{"formula": "nickel silicide (Ni3Si4)", "sg": "R-3m", "case": "substitutional tin impurity at the silicon site (6-fold site), site fraction 1/16", "xc": "rev-vdW-DF2", "density of states within about 0.4 eV of the Fermi energy [states/eV per atom]": 0.312}
{"formula": "titanium copper antimonide (Ti5CuSb2)", "sg": "I4/mcm", "case": "substitutional hafnium impurity at the titanium site (6-fold site), x_Hf = 10%", "xc": "r2SCAN-L", "density of states within about 0.4 eV of the Fermi energy [states/eV per atom]": 1.142}
{"formula": "Hf2ZrTaFe8", "sg": "P3m1", "xc": "DFT-PBEsol", "density of states within about 0.4 eV of the Fermi energy [states/eV per atom]": 1.109, "spin polarization around the Fermi energy [%]": -11.34, "largest local spin magnetic moment μ_spin [μ_B]": 1.578}
{"formula": "intermetallic Ti6Ir7Al16", "sg": "Fm-3m", "case": "substitutional nickel impurity at the aluminum site (13-fold site), site fraction 1/16", "xc": "DFT-PBEsol", "density of states within about 0.4 eV of the Fermi energy [states/eV per atom]": 0.612}
{"formula": "Y4As3Te", "sg": "Pmmm", "case": "Se substituting for Te, 1 in 4", "xc": "DFT-PBEsol", "density of states within about 0.4 eV of the Fermi energy [states/eV per atom]": 0.240}
{"formula": "magnesium chromium oxide (MgCrO3)", "sg": "R-3", "case": "substitutional bismuth impurity at the chromium site, site fraction 1/8", "xc": "r2SCAN+rVV10", "density of states within about 0.4 eV of the Fermi energy [states/eV per atom]": 0.240, "spin polarization around the Fermi energy [%]": 100, "net spin magnetic moment per cell [μ_B]": 15, "largest local spin magnetic moment μ_spin [μ_B]": 2.308}
{"formula": "WRhCo2", "sg": "Amm2", "case": "neutral Co vacancy (site 3 of 3), 32-atom cell", "xc": "DFT-PBEsol", "density of states within about 0.4 eV of the Fermi energy [states/eV per atom]": 0.817, "spin polarization around the Fermi energy [%]": -4.60, "net spin magnetic moment per cell [μ_B]": 4.03, "largest local spin magnetic moment μ_spin [μ_B]": 0.466}
{"formula": "Mg2Sc6CO", "sg": "Fm-3m", "xc": "DFT (LDA)", "density of states within about 0.4 eV of the Fermi energy [states/eV per atom]": 0.975}
{"formula": "TiPd7", "sg": "C2/m", "case": "Au substituting for Pd (next to 12 Pd), 1 in 28", "xc": "DFT-PBEsol", "remark": "doubtful: it relaxed to a cell whose proportions differ from the given one's by over 8%", "density of states within about 0.4 eV of the Fermi energy [states/eV per atom]": 0.832}
{"formula": "titanium tantalum vanadium carbide (TiTa2VC3)", "sg": "R3m", "case": "substitutional silicon impurity at the carbon site (next to 3 Ta and 3 V), site fraction 1/12", "xc": "r2SCAN+rVV10", "remark": "doubtful: the average over energy may be far from the value at the Fermi level itself, and can even change the other way", "density of states within about 0.4 eV of the Fermi energy [states/eV per atom]": 0.516}
{"formula": "C15 YbFe2", "xc": "PBEsol+SOC", "remark": "4f moments left out", "density of states within about 0.4 eV of the Fermi energy [states/eV per atom]": 1.075, "largest local spin magnetic moment μ_spin [μ_B]": 1.676, "maximum absolute m_orb over all atomic sites [μ_B]": 0.040}
{"formula": "Zr8CN2", "sg": "C2/m", "xc": "r2SCAN+D3(BJ)", "density of states within about 0.4 eV of the Fermi energy [states/eV per atom]": 0.598}
{"formula": "potassium gold bromide (K2AuBr4)", "sg": "P4/mmm", "case": "neutral antisite gold on the bromine sublattice, calculated in a cell of 28 atoms", "xc": "DFT-HSE06", "density of states within about 0.4 eV of the Fermi energy [states/eV per atom]": 0.149}
{"formula": "intermetallic MgLa2Pt3Zn4", "sg": "C222", "xc": "optPBE-vdW", "density of states within about 0.4 eV of the Fermi energy [states/eV per atom]": 0.531}
{"formula": "intermetallic Mn5Al8", "sg": "R3m", "case": "substitutional nickel impurity at the aluminum site (next to 8 Al and 4 Mn), site fraction 1/16", "xc": "DFT-r2SCAN", "remark": "doubtful: the cell isn't fully relaxed", "density of states within about 0.4 eV of the Fermi energy [states/eV per atom]": 0.472, "spin polarization around the Fermi energy [%]": -29.09, "net spin magnetic moment per cell [μ_B]": 29.06, "largest local spin magnetic moment μ_spin [μ_B]": 3.518}
{"formula": "SmRu2P2", "sg": "I4/mmm", "xc": "LDA+U", "density of states within about 0.4 eV of the Fermi energy [states/eV per atom]": 0.570, "spin polarization around the Fermi energy [%]": 40.15, "largest local spin magnetic moment μ_spin [μ_B]": 5.651}